Computed values

When electron-impact cracking of AlBr3(CO) gas to AlBr3⁺ + CO + 2e⁻ is calculated with B2GP-PLYP-D3(BJ)//ωB97X-D3(BJ) (remark: not checked against measurements), the thermochemical reaction threshold ΔE(0 K) is 10.89 eV. When the electron-induced loss of a singly charged sulfur cation from gas-phase TaS2 leaving neutral TaS and 2 free electrons is calculated with B2GP-PLYP-D3(BJ)//ωB97X-D3(BJ) (remark: not checked against measurements; a ground state's spin is unsure), the thermochemical reaction threshold ΔE(0 K) is 15.66 eV. When dissociative electron attachment to gas-phase BF3(NH3) producing BF3⁻ and NH3 is calculated with B2GP-PLYP-D3(BJ)//ωB97X-D3(BJ) (remark: not checked against measurements), the thermochemical reaction threshold ΔE(0 K) is 1.41 eV. When the gas-phase ion-pair formation e⁻ + GaBr3(PMe3) → GaBr3⁻ + PMe3⁺ + e⁻ is calculated with r²SCAN-D4//ωB97X-D3(BJ) (remark: not checked against measurements), the thermochemical reaction threshold ΔE(0 K) is 6.97 eV. We ran PBE0-D3(BJ)//ωB97X-D3(BJ) on the gas-phase dissociative electron attachment e⁻ + Ga(MeCp)Me2 → Ga(MeCp)Me⁻ (rearranged) + CH3 (remark: not checked against measurements) and found that its thermochemical reaction threshold ΔE(0 K) is 1.54 eV. When Ir–I bond cleavage on electron attachment to gas-phase IrI giving I⁻ and neutral Ir is calculated with B2GP-PLYP-D3(BJ)//ωB97X-D3(BJ) (remark: not checked against measurements), the thermochemical reaction threshold ΔE(0 K) is -0.30 eV. When the gas-phase dissociative ionization e⁻ + HfHCl3 → HfCl3 + H⁺ + 2 e⁻ is calculated with r²SCAN-D4//ωB97X-D3(BJ) (remark: not checked against measurements), the thermochemical reaction threshold ΔE(0 K) is 16.77 eV. We ran B2GP-PLYP-D3(BJ)//ωB97X-D3(BJ) on the gas-phase dissociative electron attachment e⁻ + SnMe2Et → SnMeEt⁻ + CH3 (remark: not checked against measurements) and found that its thermochemical reaction threshold ΔE(0 K) is 0.84 eV.